Calculated properties

compound; case; theory; remark; result
amorphous Ga-Zn oxide (Ga:Zn = 5:1); "Ga atom (bonded to 5 O; 3.99 Å from the defect) at an O vacancy holding one H (charge -1; as H on metal; the missing O was bonded to 2 Ga and 1 Zn; nearest metals Ga at 1.6 Å, Ga at 1.6 Å, Zn at 2.3 Å, Ga at 2.9 Å and Ga at 3.1 Å)"; LAK on r2SCAN geometries; "such values missed their lab check; a learned potential made the glass; metals trap two of the electrons"; quadrupole coupling C_Q of ⁷¹Ga -9.0 MHz
a-SiO₂/β-Ga₂O₃(001); "O atom (bonded to 2 Si at 1.60 to 1.61 Å with an angle of 134°; 6.0 Å into the amorphous SiO2 from the interface) in a stack"; r2SCAN ΔSCF on HSE06 geometries; "atoms' shifts narrowly missed their lab check; one small model of the interface; includes this model's interface dipole"; core-level O 1s binding-energy shift (relative to the mean line inside the β-Ga2O3) 0.75 eV